DFT results

glassy Mo-Si (49 at.% Si, balance Mo) by r2SCAN meta-GGA (remark: a learned potential made the glass) → c_v (harmonic, 500 K) 0.379 J/(g K), c_v (harmonic, 600 K) 0.384 J/(g K)
glassy tantalum hafnium oxide (Ta0.64Hf0.36O2.32) by r²SCAN+rVV10 (remark: a learned potential made the glass) → c_v (harmonic, 100 K) 0.125 J/(g K), c_v (harmonic, 150 K) 0.181 J/(g K), c_v (harmonic, 200 K) 0.225 J/(g K), c_v (harmonic, 250 K) 0.258 J/(g K), c_v (harmonic, 300 K) 0.283 J/(g K), c_v (harmonic, 400 K) 0.317 J/(g K)
amorphous Ta50Zr30La20 oxide by r²SCAN+rVV10 (remark: a learned potential made the glass) → c_v (harmonic, 500 K) 0.389 J/(g K), c_v (harmonic, 600 K) 0.402 J/(g K)
amorphous La88Si12 oxynitride with 18% N by r²SCAN+rVV10 (remark: a learned potential made the glass) → c_v (harmonic, 100 K) 0.176 J/(g K), c_v (harmonic, 150 K) 0.243 J/(g K), c_v (harmonic, 200 K) 0.288 J/(g K), c_v (harmonic, 250 K) 0.318 J/(g K), c_v (harmonic, 300 K) 0.338 J/(g K), c_v (harmonic, 400 K) 0.364 J/(g K)
non-crystalline Si<sub>0.76</sub>Ca<sub>0.24</sub>O<sub>0.67</sub>N<sub>0.726</sub> by r²SCAN+rVV10 (remark: a learned potential made the glass) → c_v (harmonic, 500 K) 0.923 J/(g K), c_v (harmonic, 600 K) 0.981 J/(g K)
melt-quenched amorphous W-Ir-Fe (25 at.% Ir and 17 at.% Fe, balance W) by r2SCAN meta-GGA (remark: a learned potential made the glass; some cells are partly ordered) → c_v (harmonic, 500 K) 0.149 J/(g K), c_v (harmonic, 600 K) 0.150 J/(g K)
glassy Hf-La-O (cation ratio Hf:La = 82:18) by r²SCAN+rVV10 (remark: a learned potential made the glass) → c_v (harmonic, 500 K) 0.324 J/(g K), c_v (harmonic, 600 K) 0.334 J/(g K)
glassy silicon sodium zirconium titanium oxide (Si0.53Na0.26Zr0.12Ti0.09O1.61) by r²SCAN+rVV10 (remark: a learned potential made the glass) → c_v (harmonic, 500 K) 0.875 J/(g K), c_v (harmonic, 600 K) 0.920 J/(g K)